Simulation summary

1. amorphous In-Ga-O with In:Ga = 2:1, In atom (bonded to 5 O; 3.93 Å from the defect) at interstitial H (charge +1; as a hydroxyl; nearest metals In at 2.5 Å, In at 2.7 Å, In at 2.7 Å, In at 2.8 Å and In at 2.9 Å): DFT-r2SCAN (remark: such values missed their lab check, which had only other elements; a learned potential made the glass; the sign means little, as η is near 1) ¹¹⁵In NMR quadrupolar coupling parameter C_Q 160 MHz, η_Q 0.97